DFT results

* polar orthorhombic (Pca21) Hf0.5Zr0.5O2 with Ga on 6.25% of the cation sites and compensating vacancies on 1.56% of the O sites, (111) film at -1% biaxial strain, one quasi-random Hf15Zr15Ga2O63 cell, uniform polarization reversal through the tetragonal structure: PBEsol (remark: not checked against measurements; the tetragonal structure is distorted) switching barrier 40.3 meV per formula unit, energy of the reversed state relative to the start, with the dopants left in place 31.1 meV per formula unit, spontaneous polarization (half the charge switched along c) 46.3 μC/cm²
* polar orthorhombic (Pca21) ZrO<sub>2</sub> with Gd on 6.25% of the cation sites and compensating vacancies on 1.56% of the O sites, (111)-oriented film at -1% epitaxial strain, biaxial, one Zr<sub>30</sub>Gd<sub>2</sub>O<sub>63</sub> special quasirandom structure, uniform switching through the Pbcm phase, oxygen ions passing through the cation planes: r2SCAN+rVV10 (remark: not checked against measurements) switching barrier 141.6 meV per formula unit, energy of the reversed state relative to the start, with the dopants left in place 24.1 meV per formula unit, spontaneous polarization (half the charge switched along c) 67.0 μC/cm², spontaneous polarization (normal to the film) 39.4 μC/cm²
* wz-Al<sub>0.67</sub>Sc<sub>0.33</sub>N with a cation-site Ga concentration of 8.33%, (0001) film, -3% biaxial strain, Al<sub>28</sub>Sc<sub>16</sub>Ga<sub>4</sub>N<sub>48</sub> SQS cell, homogeneous polarization switching via the h-BN-like structure: r2SCAN (remark: not checked against measurements) switching barrier 486.0 meV per formula unit, energy of the reversed state relative to the start, with the dopants left in place 1.4 meV per formula unit
* polar orthorhombic (Pca21) Hf0.5Zr0.5O2 with Mg on 3.12% of the cation sites and compensating vacancies on 1.56% of the O sites, (111) film at +1% biaxial strain, one quasi-random Zr16Hf15MgO63 cell, uniform polarization reversal with oxygen crossing the cation planes, through Pbcm: PBEsol (remark: not checked against measurements) switching barrier 151.0 meV per formula unit, energy of the reversed state relative to the start, with the dopants left in place -0.4 meV per formula unit, spontaneous polarization (half the charge switched along c) 67.4 μC/cm²
* polar orthorhombic (Pca21) ZrO2 with Y on 6.25% of the cation sites and compensating vacancies on 1.56% of the O sites, (001) film at +2% biaxial strain, one quasi-random Zr30Y2O63 cell, uniform polarization reversal with oxygen crossing the cation planes, through Pbcm: r2SCAN (remark: not checked against measurements) switching barrier 157.6 meV per formula unit, energy of the reversed state relative to the start, with the dopants left in place 3.3 meV per formula unit, spontaneous polarization (half the charge switched along c) 71.5 μC/cm²
* wz-AlN with a cation-site Y concentration of 50%, σ = 0, Al<sub>24</sub>Y<sub>24</sub>N<sub>48</sub> SQS (one configuration), homogeneous P reversal, wurtzite → h-BN-like → inverted wurtzite: PBEsol (remark: not checked against measurements) switching barrier 113.0 meV per formula unit, energy of the reversed state relative to the start, with the dopants left in place 9.9 meV per formula unit
* wz-Al<sub>0.67</sub>Sc<sub>0.33</sub>N with a cation-site Ga concentration of 16.7%, (0001) film, +1% biaxial strain, Al<sub>24</sub>Sc<sub>16</sub>Ga<sub>8</sub>N<sub>48</sub> SQS cell, homogeneous polarization switching via the h-BN-like structure: LDA (remark: not checked against measurements) switching barrier 166.6 meV per formula unit, energy of the reversed state relative to the start, with the dopants left in place 2.6 meV per formula unit
* wurtzite AlN, (0001) film at -3% biaxial strain, lowest unconstrained path found for polarization reversal in 48 formula units: HSE06 on r2SCAN+rVV10 geometries (remark: not checked against measurements) switching barrier 106.9 meV per formula unit
* wz-GaN with a cation-site Sc concentration of 16.7%, (0001) film, +2% biaxial strain, Ga<sub>40</sub>Sc<sub>8</sub>N<sub>48</sub> SQS cell, homogeneous polarization switching via the h-BN-like structure: PBEsol (remark: not checked against measurements) switching barrier 325.6 meV per formula unit, energy of the reversed state relative to the start, with the dopants left in place 0.1 meV per formula unit
* polar orthorhombic (Pca21) ZrO2 with Nd on 6.25% of the cation sites and compensating vacancies on 1.56% of the O sites, stress-free, one quasi-random Zr30Nd2O63 cell, uniform polarization reversal with oxygen crossing the cation planes, through Pbcm: r2SCAN (remark: not checked against measurements) switching barrier 136.1 meV per formula unit, energy of the reversed state relative to the start, with the dopants left in place 4.5 meV per formula unit, spontaneous polarization (half the charge switched along c) 67.3 μC/cm²
* polar orthorhombic (Pca21) ZrO2 with Ce on 6.25% of the cation sites, (111) film at 0% biaxial strain, one quasi-random Zr30Ce2O64 cell, uniform polarization reversal through the tetragonal structure: PBEsol (remark: not checked against measurements) switching barrier 32.3 meV per formula unit, energy of the reversed state relative to the start, with the dopants left in place 2.4 meV per formula unit, spontaneous polarization (half the charge switched along c) 51.5 μC/cm²
* wz-AlN with a cation-site Sc concentration of 27.1%, (0001) film, +1% biaxial strain, Al<sub>35</sub>Sc<sub>13</sub>N<sub>48</sub> SQS cell, homogeneous polarization switching via the h-BN-like structure: HSE06 on r2SCAN+rVV10 geometries (remark: not checked against measurements) switching barrier 205.4 meV per formula unit